## amorphous Si4O5N2, C on N's site
HSE06 results
remark: this method missed its lab check in oxides; a learned potential made the glass; HSE06 spreads holes too much in silica; only 3 of 6 sites gave a value; often inside a band
site-to-site standard deviation of the vertical transition level (0 → +1) relative to the valence band maximum: 0.03 eV

## trigonal barium antimonate in P-31m, C_O center
r2SCAN with HSE06 band edges results
(+4/+2) defect level above the top of the valence band: 1.07 eV
(+4/+2) defect level below the bottom of the conduction band: 3.76 eV